gaseous CFClI2, name: chlorofluorodiiodomethane; ωB97X-D3(BJ); distance between C and F 1.349 Å; distance between C and Cl 1.754 Å; central atom–ligand distance d(C–I) 2.129 Å; angle between the C–Cl and C–F bonds 108 degrees; narrowest Cl–C–I angle 110 degrees; ∠(Cl–C–I)_max 111 degrees
gaseous CFClBr2⁻, doublet, anion of: dibromochlorofluoromethane; ωB97X-D3(BJ); distance between C and F 1.342 Å; distance between C and Cl 1.770 Å; minimum C–Br distance between central atom and ligand 1.958 Å; longest center-to-ligand C–Br distance 2.613 Å; Br–C–Br angle 114 degrees; narrowest Br–C–Cl angle 110 degrees
gaseous CF2Cl2, name: dichlorodifluoromethane; ωB97X-D3(BJ); central atom–ligand distance d(C–F) 1.334 Å; central atom–ligand distance d(C–Cl) 1.756 Å; Cl–C–Cl angle 111 degrees; angle between the C–Cl and C–F bonds 109 degrees; F–C–F angle 108 degrees
gaseous CFBrI2⁻, doublet, anion of: bromofluorodiiodomethane; ωB97X-D3(BJ); distance between C and F 1.344 Å; distance between C and Br 1.974 Å; minimum C–I distance between central atom and ligand 2.203 Å; longest center-to-ligand C–I distance 2.633 Å; angle between the C–Br and C–F bonds 107 degrees; narrowest Br–C–I angle 109 degrees
gaseous CF3⁻, singlet, anion of: trifluoromethyl radical; ωB97X-D3(BJ); central atom–ligand distance d(C–F) 1.429 Å; F–C–F angle 100 degrees
transition state of the gas-phase reaction MoOF4 + Si(OCH3)(OSiH3)3 → MoO(OSi(OSiH3)3)F3 + CH3F, singlet path; second reactant: a molecular model of a methoxy group; surface modeled: silica; ωB97X-D3(BJ); length of the forming C–F bond 2.04 Å; MBO(C···F) for the bond being formed 0.26
gaseous CFBrI⁺, singlet, cation of: bromofluoroiodomethyl radical; ωB97X-D3(BJ); distance between C and F 1.273 Å; distance between C and Br 1.794 Å; distance between C and I 1.994 Å; angle between the C–Br and C–F bonds 117 degrees; angle between the C–Br and C–I bonds 125 degrees; angle between the C–F and C–I bonds 118 degrees
gaseous CF2Br⁺, singlet, cation of: bromodifluoromethyl radical; ωB97X-D3(BJ); central atom–ligand distance d(C–F) 1.252 Å; distance between C and Br 1.777 Å; angle between the C–Br and C–F bonds 122 degrees; F–C–F angle 115 degrees
gaseous CF2ClBr, name: bromochlorodifluoromethane; ωB97X-D3(BJ); central atom–ligand distance d(C–F) 1.334 Å; distance between C and Cl 1.754 Å; distance between C and Br 1.926 Å; angle between the C–Br and C–Cl bonds 111 degrees; angle between the C–Br and C–F bonds 109 degrees; narrowest Cl–C–F angle 109 degrees
IrF6 + CH3 → IrF5 + CH3F (abstraction, gas phase); ωB97X-D3(BJ); length of the newly formed C–F bond in the second product 1.39 Å; Mayer bond order of the new C-F bond in the second product 0.86; C Hirshfeld charge (product 2) -0.01 e
gaseous CFCl3⁺, doublet, in loosely held pieces, cation of: trichlorofluoromethane; ωB97X-D3(BJ); distance between C and F 1.265 Å; minimum internuclear distance r_min(C–Cl) 1.627 Å
the transition state of the gas-phase reaction HF + Si(OCH3)(OSiH3)3 → Si(OH)(OSiH3)3 + CH3F, singlet path; second reactant: a molecular model of a methoxy group; surface modeled: silica; ωB97X-D3(BJ); length of the forming C–F bond 2.06 Å; MBO(C···F) for the bond being formed 0.33
the transition state of the gas-phase reaction WF6 + Si(OCH3)(OSiH3)3 → W(OSi(OSiH3)3)F5 + CH3F, singlet path; second reactant: a molecular model of a methoxy group; surface modeled: silica; ωB97X-D3(BJ); length of the forming C–F bond 1.99 Å; MBO(C···F) for the bond being formed 0.25
gaseous CF2Cl2⁺, doublet, cation of: dichlorodifluoromethane; ωB97X-D3(BJ); central atom–ligand distance d(C–F) 1.289 Å; central atom–ligand distance d(C–Cl) 1.792 Å; Cl–C–Cl angle 89 degrees; angle between the C–Cl and C–F bonds 113 degrees; F–C–F angle 113 degrees